Simulation summary

| formula | symmetry | method | result |
|---|---|---|---|
| CaAsO<sub>2</sub>Cl | No. 11 | r2SCAN with independent particles and HSE06's gap, at long wavelengths | Δn(ω→0) in the IPA 0.157; n(0) (IPA) 1.87 |
| Cs6S3Br7 | P2 | r2SCAN+rVV10 with independent particles and HSE06's gap, at long wavelengths | Δn(ω→0) in the IPA 0.214; n(0) (IPA) 1.88 |
| TaI<sub>2</sub>Br<sub>2</sub> | No. 71 | r2SCAN with independent particles and optB86b-vdW's gap, at long wavelengths | Δn(ω→0) in the IPA 0.271; n(0) (IPA) 2.70 |
| ilmenite-type TiSnO3 | R-3 | r2SCAN with independent particles and r2SCAN's gap, at long wavelengths | Δn(ω→0) in the IPA 0.124; n(0) (IPA) 2.35 |
| delafossite AgInO2 | R-3m | r2SCAN+rVV10 with independent particles and HSE06's gap, at long wavelengths | Δn(ω→0) in the IPA 0.085; n(0) (IPA) 2.16 |
| cubic calcium metatantalate | - | r2SCAN with independent particles and G0W0's gap, at long wavelengths | Δn(ω→0) in the IPA 0.000; n(0) (IPA) 2.07 |
| K<sub>2</sub>SnTe<sub>5</sub> | No. 140 | r2SCAN+rVV10 with independent particles and HSE06's gap, at long wavelengths | Δn(ω→0) in the IPA 1.186; n(0) (IPA) 3.78 |
| In<sub>2</sub>ZrOF<sub>4</sub> | No. 62 | r2SCAN+rVV10 with independent particles and HSE06's gap, at long wavelengths | Δn(ω→0) in the IPA 0.233; n(0) (IPA) 2.03 |
| NbOClF | No. 5 | r2SCAN+rVV10 with independent particles and HSE06's gap, at long wavelengths | Δn(ω→0) in the IPA 0.423; n(0) (IPA) 2.14 |
| Ag<sub>3</sub>I<sub>2</sub>Cl | No. 44 | r2SCAN+rVV10 with independent particles and HSE06's gap, at long wavelengths | Δn(ω→0) in the IPA 0.041; n(0) (IPA) 2.09 |
| LaOS | No. 12 | r2SCAN with independent particles and G0W0's gap, at long wavelengths | Δn(ω→0) in the IPA 0.201; n(0) (IPA) 2.18 |
| NbTeI | No. 160 | r2SCAN+rVV10 with independent particles and G0W0's gap, at long wavelengths | Δn(ω→0) in the IPA 0.799; n(0) (IPA) 3.63 |
| LuWSe2Br3 | P3 | r2SCAN+rVV10 with independent particles and HSE06's gap, at long wavelengths | Δn(ω→0) in the IPA 0.373; n(0) (IPA) 2.51 |
| BaGe<sub>2</sub>S<sub>5</sub> | No. 227 | r2SCAN+rVV10 with independent particles and HSE06's gap, at long wavelengths | Δn(ω→0) in the IPA 0.000 |
| ZnP3S3 | P-1 | r2SCAN+rVV10 with independent particles and HSE06's gap, at long wavelengths | Δn(ω→0) in the IPA 0.537; n(0) (IPA) 2.64 |
| RbMoAsO<sub>6</sub> | No. 46 | r2SCAN with independent particles and HSE06's gap, at long wavelengths | Δn(ω→0) in the IPA 0.068; n(0) (IPA) 2.13 |
| RbYCdSe<sub>3</sub> | No. 63 | r2SCAN with independent particles and HSE06's gap, at long wavelengths | Δn(ω→0) in the IPA 0.127; n(0) (IPA) 2.29 |
| Li<sub>4</sub>CaSn<sub>4</sub>Te<sub>7</sub> | No. 164 | r2SCAN+rVV10 with independent particles and HSE06's gap, at long wavelengths | Δn(ω→0) in the IPA 0.245; n(0) (IPA) 3.78 |
| Rb<sub>2</sub>SnO<sub>2</sub> | No. 19 | r2SCAN+rVV10 with independent particles and HSE06's gap, at long wavelengths | Δn(ω→0) in the IPA 0.063; n(0) (IPA) 1.92 |
| SnSbSe<sub>2</sub>Cl | No. 160 | r2SCAN+rVV10 with independent particles and HSE06's gap, at long wavelengths | Δn(ω→0) in the IPA 0.382; n(0) (IPA) 3.80 |
| GeSbTe<sub>2</sub>Cl | No. 160 | r2SCAN+rVV10 with independent particles and HSE06's gap, at long wavelengths | Δn(ω→0) in the IPA 0.579; n(0) (IPA) 4.36 |
| InSn<sub>2</sub>Cl<sub>5</sub> | No. 140 | r2SCAN+rVV10 with independent particles and HSE06's gap, at long wavelengths | Δn(ω→0) in the IPA 0.065; n(0) (IPA) 2.24 |
| TiSb<sub>2</sub>O<sub>5</sub> | No. 60 | r2SCAN with independent particles and HSE06's gap, at long wavelengths | Δn(ω→0) in the IPA 0.027; n(0) (IPA) 2.41 |
| Ba<sub>2</sub>OTe | No. 129 | r2SCAN+rVV10 with independent particles and HSE06's gap, at long wavelengths | Δn(ω→0) in the IPA 0.053; n(0) (IPA) 2.21 |